DFT results

tetragonal SrEuH2Cl2 (P4mm, no. 99) | DFT-r2SCAN | VB1–VB2 splitting in the spin channel of the VBM: 0.00 eV
KFeCr2O8 (P-3) | r2SCAN+U | VB1–VB2 splitting in the spin channel of the VBM: 0.01 eV
monoclinic Mg2Hg2RuO6 (C2/m, no. 12) | DFT-r2SCAN | VB1–VB2 splitting in the spin channel of the VBM: 0.28 eV
Rb4La3PuO8 (R-3m) | DFT-r2SCAN | VB1–VB2 splitting in the spin channel of the VBM: 0.10 eV | depth of the opposite-spin valence-band top below the VBM: 2.94 eV